First-principles data

Q: What does rSCAN give for SnBiSbTe4 in #160 (remark: doubtful: it includes the strain energy of another functional's geometry)?
A: The ΔH_f is -0.21 eV/atom.

Task: estimate the SevenNet-0 (machine-learned potential) result for ordered AlAs0.5Sb0.5 in #156.
Answer: ΔH_f -0.32 eV/atom

Q: What does r²SCAN give for tin monoxide (SnO) in #31 (remark: doubtful: it includes the strain energy of another functional's geometry)?
A: The ΔH_f is -1.30 eV/atom.
Experimentally, SnO (P4/nmm) has a formation enthalpy of -68.4 kcal/mol (single crystal, 298 K).

Task: estimate the PBE result for MgMnO3 in #140.
Answer: ΔH_f -1.95 eV/atom

Q: What does PET-OMat-S (machine-learned potential) give for AgIrCo2 in #123?
A: The ΔH_f is 0.37 eV/atom.

Task: estimate the PBE result for NbW2PdSi5 in #8 (remark: doubtful: it includes the strain energy of another functional's geometry).
Answer: ΔH_f -0.25 eV/atom

Task: estimate the SevenNet-l3i5 (machine-learned potential) result for MgCd3ZnTe5 in #8.
Answer: ΔH_f -0.55 eV/atom

Task: estimate the PBE result for Sr2MnSi3 in #58.
Answer: ΔH_f -0.26 eV/atom

Task: estimate the LDA result for palladium silicide (Pd2Si) in #194 (remark: doubtful: it includes the strain energy of another functional's geometry).
Answer: ΔH_f -0.53 eV/atom
As measured, Pd2Si (P-62m) has a formation enthalpy of -240.2 kJ/mol.

Task: estimate the PBE result for Ta6RuCo6Ga16 in #225.
Answer: ΔH_f -0.23 eV/atom

Task: estimate the LAK result for Lu3Pt2NiBi3 in #44 (remark: doubtful: it includes the strain energy of another functional's geometry).
Answer: ΔH_f -0.83 eV/atom

Q: What does PBEsol give for Al3GaP2As2 in Fmm2?
A: The ΔH_f is -0.46 eV/atom.